Computed values

Within r²SCAN, PtC₂O₂Cl₂ (Cmcm) is found to have an electronic part of the relative permittivity (εel) of 2.58. Be3P4O13 (P1) was studied in r²SCAN, where its electronic part of the relative permittivity (εel) equals 2.33, its wavenumber of the lowest optical phonon at the Γ point equals 60 cm^-1 and its highest phonon frequency at Γ with the non-analytical term correction equals 1355 cm^-1. Within r²SCAN, BaCu₂Se₂ (Pnma) is found to have an electronic part of the relative permittivity (εel) of 9.00, a wavenumber of the lowest optical phonon at the Γ point of 47 cm^-1 and a highest phonon frequency at Γ with the non-analytical term correction of 196 cm^-1. Within r²SCAN, Sr₂LuTaO₆ (P2₁/c) is found to have an electronic part of the relative permittivity (εel) of 4.12, a wavenumber of the lowest optical phonon at the Γ point of 84 cm^-1 and a highest phonon frequency at Γ with the non-analytical term correction of 812 cm^-1. CsTl4F5 (P21/m) was studied in r²SCAN, where its electronic part of the relative permittivity (εel) equals 3.33, its wavenumber of the lowest optical phonon at the Γ point equals 8 cm^-1 and its highest phonon frequency at Γ with the non-analytical term correction equals 323 cm^-1. Within r²SCAN, rock-salt lead(II) telluride is found to have an electronic part of the relative permittivity (εel) of 23.45. As measured, PbTe (Fm-3m) has an electronic permittivity of 33 (cubic). SrCrF₄ (I4/mcm) was studied in PBE+U, where its electronic part of the relative permittivity (εel) equals 2.38, its wavenumber of the lowest optical phonon at the Γ point equals 89 cm^-1 and its highest phonon frequency at Γ with the non-analytical term correction equals 532 cm^-1. AlSCl (P3m1) was studied in r²SCAN, where its electronic part of the relative permittivity (εel) equals 3.51.